Q: What does DFT (r2SCAN) give for GaTaPd2 (P4/mmm)?
A: The magnitude of C_Q(Ga) is 6.20 MHz and the highest NQR transition frequency for Ga is 3.10 MHz.

Q: What does DFT (r2SCAN) give for Co5Ru (Cm)?
A: The Co–Co nearest-neighbor distance is 2.41 Å and the nearest-neighbour bond length d(Co–Ru) is 2.51 Å.